Calculated properties

At the DFT (PBEsol) level, the (11-20) surface of OsTlO3 (R-3) (10.7 Å film) shows a work function of 4.1 eV.
At the DFT (PBEsol) level, SrPtGa3 (100) (Cmcm) (d_slab = 9.4 Å) shows a work function of 3.9 eV.
At the r2SCAN meta-GGA level, epsilon-Cu3Sn (001) (Pmmn) (d_slab = 4.8 Å) shows a work function of 4.5 eV.
At the DFT-LDA level, antiperovskite Cr3NAs (100) (d_slab = 5.3 Å) (remark: doubtful) shows a work function of 3.6 eV.
According to vdW-DF3-opt2, a two-dimensional (2D) nanosheet of GeSeTe (C2/m) (2 ML) has a work function of 4.9 eV.
At the DFT (PBEsol) level, Sb3Te2 (11-20) (R-3m) (d_slab = 10.5 Å) shows a work function of 4.6 eV.
According to DFT (PBEsol), a film, in (100) orientation, of MnNi4Ge (slab thickness of about 11 Å, surface indexed in the ordered cell) has a work function of 4.6 eV.
At the DFT (PBEsol) level, Nb2VW (110) (Fm-3m) (d_slab = 4.5 Å) shows a work function of 4.5 eV.
At the HSE06 hybrid DFT level, Mn3Rh (111) (Pm-3m) (d_slab = 8.2 Å) shows a work function of 4.8 eV.
According to SCAN+rVV10, Cu3Au-type MgPt3 (111) (d_slab = 6.8 Å) has a work function of 5.1 eV.
At the HSE06 hybrid DFT level, Mg5Zn4Al4 (101) (I4/m) (d_slab = 7.6 Å) shows a work function of 3.9 eV.
At the optB88-vdW level, Pt2CuZn (11-20) (R-3m) (d_slab = 4.1 Å) shows a work function of 5.1 eV.
According to DFT-LDA, BaRh2Ge2 (101) (I4/mmm) (d_slab = 3.9 Å) has a work function of 4.5 eV.
At the HSE06 hybrid DFT level, a film, in (001) orientation, of Y3Sc2 (~8 Å slab cut parallel to the {11-21} planes of the hexagonal parent structure) shows a work function of 3.2 eV.
At the r²SCAN+SOC level, Zr2AlC (11-20) (R-3m) (d_slab = 8.2 Å) shows a work function of 3.0 eV.
At the r2SCAN meta-GGA level, the (110) surface of Sr3Bi2O (Cmcm) (3.8 Å film) shows a work function of 3.8 eV.